Simulation summary

Calculations on InGaAl2S6 (space group R3) with MACE-MPA-0 (machine-learned potential) yield a polycrystalline shear modulus in the Voigt-Reuss-Hill approximation of 25.14 GPa, an aggregate Young's modulus Y (VRH) of 68.49 GPa, an elastic constant C11 of 139.3 GPa, an elastic constant C12 of 74.64 GPa, an elastic constant C13 of 46.01 GPa and an elastic constant C33 of 136.3 GPa.
Calculations on hcp Cd (space group P63/mmc) (-1% biaxial strain in the (0001) plane) with AM05 (remark: without LO-TO splitting) yield a highest phonon wavenumber at q = 0 (without LO–TO splitting) of 125 cm-1.
Calculations on NbMo3S7Se (space group P3m1) with DFT-LDA yield an average DOS within approximately ±0.4 eV of the Fermi level of 0.190 states/eV per atom.
Calculations on Al4P2AsSb (space group Cm) (+3% uniaxial strain along [010], other dimensions held) with PBE+D3 yield a hole effective mass (harmonic mean over directions) of 0.242 m0.
Calculations on ordered Ta1.5Nb0.5O5 (space group Pm) with GGA-PBEsol (remark: doubtful) yield a me* of 0.44 m0.
With DFT-LDA, we obtain for AlIn5N6 (space group Cm) (+1.5% uniaxial strain along [100]) a volume of 14.5 Å³/atom.
Calculations on ordered Li0.8Na0.2F (space group I4/mmm) with GGA-PBEsol (remark: without LO-TO splitting) yield a highest phonon wavenumber at q = 0 (without LO–TO splitting) of 592 cm-1.
Calculations on GeHfO8Si2 (space group Imm2) (at 10 GPa) with HSE06@PBE yield a calculated smallest valence-to-conduction band gap at the same k-point of 4.935 eV.
Calculations on S3Si2Te3Zn2 (space group C2/m) with rev-vdW-DF2 (remark: doubtful) yield an average DOS within approximately ±0.2 eV of the Fermi level of 0.274 states/eV per atom.
Calculations on O6PbSnTi2 (space group P4/mmm) with MACE-MPA-0 (machine-learned potential) yield a lowest optical-branch frequency at the BZ center (negative for an imaginary mode) of -182.6 cm-1.
Calculations on VHfSSe3 (space group P3m1) (spins alternating (10-10) planes) with PBE+D3(BJ) yield a density of 6.655 g/cm^3 and a mean nearest-neighbour (NN) spacing of 2.529 Å.
With DFT-LDA, we obtain for MgGaInO4 (space group Imma) a me* of 0.26 m0.